Computed values

Calculations on intermetallic Mg8Ir2Ga in C2/m, monoclinic with DFT (r2SCAN) yield a shear modulus of 27.7 GPa, a Young's modulus of 72.6 GPa, a Poisson ratio of 0.31, a density of 5.37 g/cm³, a hydrostatic bulk modulus of 63.3 GPa and a universal anisotropy index of 2.9. Calculations on scandium hafnium gallium nitride (Sc2Hf4Ga3N3) in C2/c, monoclinic with DFT (r2SCAN) yield a states at Fermi level with spin-orbit coupling of 0.25 per eV per atom. Calculations on BaSrRhAs in Amm2 with r²SCAN+rVV10 yield an interband onset of 0.43 eV, a sunlight absorbed by an opaque piece of 57 %, a daylight through a 10 nm film of 27 %, a width of hyperbolic range of 0.00 eV and a mean interband ε2 from 800 to 2500 nm of 6.3. With DFT (r2SCAN), we obtain for AgSO4·H2O in P-1, triclinic a hole mass (at 6° from c) of 9.5 m_e, a hole mass (at 28° from the normal to the bc plane) of 17 m_e and a hole mass (at 32° from b) of 28 m_e.